Calculated properties

Q: What does rev-vdW-DF2 give for Ge2TeSe6 in C2/m (-0.8% biaxial strain in the (010) plane)?
A: The electronic density of states near the Fermi level (within about 0.2 eV) is 0.241 states/eV per atom, the E(ε) − E(0) is 0.740 meV atom⁻¹ and the average in-plane normal stress (+ tensile, − compressive) is -0.542 GPa.

Q: What does v2-sregTM give for Au3AgIn2 in P3m1?
A: The electronic density of states near the Fermi level (within about 0.2 eV) is 0.318 states/eV per atom.